First-principles data

Ge3PO4F3 (space group P1) by r²SCAN => calculated widest gap near the Fermi level 4.692 eV, calculated gap between filled and empty levels 4.692 eV
Sc$_2$Zn$_2$O$_5$ (space group R3m) by HSE => calculated widest gap near the Fermi level 4.253 eV, calculated gap between filled and empty levels 4.253 eV
Pb$_3$SnS$_4$ (space group Pmn2$_1$), neutral Sn on the Pb site (site 1 of 2), 32-atom host supercell by LDA => calculated widest gap near the Fermi level 0.688 eV, calculated gap between filled and empty levels 0.688 eV
LuSb2O4Cl (space group P4/mmm, No. 123) by SCAN0 => calculated widest gap near the Fermi level 2.645 eV, calculated gap between filled and empty levels 2.645 eV
CsCaAt$_3$ (space group Cmcm), substitutional I impurity at the At site (4-fold site), 16.7% I substitution by AM05 => calculated widest gap near the Fermi level 2.860 eV, calculated gap between filled and empty levels 2.860 eV
In$_5$AlAs$_6$ (space group P31m), neutral missing In atom (site 1 of 2), 36-atom host supercell by MS-PBEl => calculated widest gap near the Fermi level 0.324 eV, calculated gap between filled and empty levels 0.000 eV
LuBi2O4I (space group P4/mmm), Cd substituting for Lu, 1 in 4 by r²SCAN => calculated widest gap near the Fermi level 1.918 eV, calculated gap between filled and empty levels 0.000 eV
BaSr2AlO4F (space group I4/mcm) by DD-r2SCANH => calculated widest gap near the Fermi level 7.785 eV, calculated gap between filled and empty levels 7.785 eV